Computed values

Ag₂Se₂O₇ (P2₁/c) by r2SCAN shifted to the HSE06 gap → theoretical offset of the absorption onset above the band gap 0.67 eV, direct-transition absorption onset at α = 10 × 10⁴ cm⁻¹ 3.26 eV, α at 589 nm (direct transitions only) 0.00 per μm, ideal solar cell efficiency for a 0.5 μm thick absorber with direct absorption only 8.7 %